Ru2LiSi in Fm-3m, #225 by a learned potential, harmonic, on a structure that the potential relaxed and DFT didn't => MLIP-predicted lowest ω_opt(Γ) (< 0 if imaginary) 185 cm^-1, maximum phonon frequency at Γ from a machine-learned interatomic potential (no NAC) 516 cm^-1, lowest vibrational wavenumber among modes that double the unit cell (machine-learned force field, negative when imaginary) 84 cm^-1, largest imaginary phonon frequency from a machine-learning potential (given as negative, 0 if none) 0 cm^-1, phonon ω_max (MLIP) 519 cm^-1, MLIP-predicted mean phonon wavenumber 277 cm^-1
Sn2TiO6 in P4_2/mnm, #136 by r2SCAN+U+rVV10 => V/N 11.5 Å^3/atom
In5Pd2Sc4(010) surface in Pbam, #55 by r2SCAN meta-GGA => E_surf 1.08 J m⁻²
ordered Mg0.2Zn0.8S in P3m1, #156 by HSE06 hybrid DFT => magnetization M 0.00 μ_B/atom
Ta2BC in Cmcm, #63 by r2SCAN meta-GGA => magnetization M 0.00 μ_B/atom
AgCuZnSnSe4 in I-4, (100) surface by r2SCAN meta-GGA => E_surf 0.55 J m⁻²
diantimony triselenide (Sb2Se3) in Pnma, #62 by HSE06, with r2SCAN's spin-orbit correction => calculated photodiode band gap 1.25 eV
ZnBe3Se4 in I-42m, (102) surface by r2SCAN meta-GGA => ionisation energy 6.18 eV
BaO3 in P-42_1m, #113, carriers: electrons by PBEsol, with the gap widened to HSE06's => ε_∞ (scissor-corrected to the HSE06 gap) 3.3, static permittivity ε_s (HSE06-corrected band gap) 13.0
double perovskite TaScCa2O6 by r2SCAN meta-GGA => density 5.48 g/cm³, decomposition energy (negative if stable) -31 meV per atom, energy of cohesion 6.82 eV atom⁻¹
CsCl-type RhY by r2SCAN+rVV10 => density 8.09 g/cm³, decomposition energy (negative if stable) -86 meV per atom, energy of cohesion 5.95 eV atom⁻¹, DOS(E_F) 0.43 per eV per atom
alpha-dilanthanum trisulfide, wavelength: 670, thickness: 2000, diameter: 20, bias: 3, gap: HSE06, bands: semilocal, electron mobility: 30 by a photodiode's simulation (drift-diffusion from r2SCAN and HSE06, with an input set by hand) (remark: with an input set by hand) => photodetector bandwidth 0.98 GHz, quantum efficiency η at λ = 670 nm 3 %, efficiency-bandwidth product 0.03 GHz, photocurrent density at saturation 285.2 A/cm²
ordered MoTe1.5Se0.5 in P3m1, #156 by r2SCAN with independent particles and HSE06's gap, at long wavelengths => independent-particle birefringence Δn in the long-wavelength limit 0.741, index of refraction n(λ → ∞) at the independent-particle level 3.90
Pr12Ni6Ge in Im-3 by phonons alone in r2SCAN, at 300 K => r2SCAN electron mean free path at 300 K 1.3 nm
AuAsS in P2_1/m, #11 by HSE06 hybrid DFT => calculated band gap 0.54 eV
Gd2Ba3O7 in I4/mmm, #139 by r2SCAN meta-GGA => modulus of rigidity (G) 49 GPa, Young modulus 126 GPa
Sc2ZnSe4 spinel by r2SCAN+rVV10 => density 4.76 g/cm³, decomposition energy (negative if stable) 14 meV per atom, energy of cohesion 4.62 eV atom⁻¹
Sc3MgN in Pm-3m, (310) surface by r2SCAN meta-GGA => E_surf 1.55 J m⁻²
Pd2BaP2 in I4/mmm, #139 by r2SCAN meta-GGA => electrical resistivity due to phonon scattering at 300 K in the direction of highest conductivity (r²SCAN plus any spin-orbit coupling correction) 48.00 μΩ cm
orthorhombic CaGe2O5 by Boltzmann equation in r2SCAN => ratio of coherence conductivity κ_c to total lattice thermal conductivity κ_L at 300 K (BTE with the r2SCAN functional) 5.78 %, max-to-min anisotropy ratio of the phonon thermal conductivity at 300 K from r²SCAN BTE calculations 1.55, r2SCAN phonon thermal conductivity κ_ph in the direction of poorest heat conduction at 300 K 7.70 W m-1 K-1, average phonon linewidth-to-frequency ratio at 300 K from the Boltzmann transport equation with r2SCAN 1.25 %, r2SCAN BTE lattice thermal conductivity at 300 K, averaged over x, y and z 10.42 W m-1 K-1
SnHgAg2TeS3 in Cm, #8 by HSEsol => formation energy per atom -0.28 eV atom⁻¹
Nb2S9 in P-1, #2 by HSE06 hybrid DFT => calculated band gap 2.04 eV
Be2MgAs2 in P-3m1, #164 by HSE06 hybrid DFT => calculated smallest valence-to-conduction band separation at the same k-point 3.15 eV
Cr3CoMg2S8 in R-3m, #166 by r2SCAN meta-GGA => V/N 18.3 Å^3/atom